HSE06 gives Si at the Y position next to Al at the Y position in bixbyite yttrium oxide (charge 0, spin 1/2, on the Y site with 6 O at a mean 2.28 Å and the Y site with 6 O at a mean 2.28 Å, about C1 symmetry, nucleus: Y with 6 O at 2.22 to 2.79 Å, 3.91 Å from the atom with the most spin) (remark: hardly checked against measurements for such a metal; this charge is never the stable one; the orbital term is left out, and may be large; the isotropic part lacks core polarization) an isotropic ⁸⁹Y hyperfine coupling a of -68.3 MHz and an axial ⁸⁹Y hyperfine coupling b (A∥ = a + 2b) of -5.11 MHz.